Simulation summary

According to r²SCAN, the (100) surface of Au3Ag5 (I-4m2) (6.1 Å film) has a mean nearest-neighbour (NN) spacing of 2.860 Å, a separation of the film's two opposite outermost atomic planes of 4.173 Å and a minimum distance between any two atoms of 2.843 Å.

At the r²SCAN level, a Na_Mo center in γ-molybdenum monocarbide (1 of 18 replaced) shows a DOS within ~0.4 eV of EF of 0.293 states/eV per atom.